Computed values

PBEsol+DMFT gives RhGa [Pm-3m] (in the unit cell of CoGa) a largest paramagnetic-state d-shell local moment at long times of 0.000 μ_B, a maximum instantaneous local moment of a d shell of 1.129 μ_B and a quasiparticle mass renormalisation of 1.057.
PBEsol+DMFT predicts that L10 VPt (uniaxial strain ε = -2% along [001]) has a largest paramagnetic-state d-shell local moment at long times of 0.340 μ_B, a maximum instantaneous local moment of a d shell of 1.941 μ_B and a quasiparticle mass renormalisation of 1.392.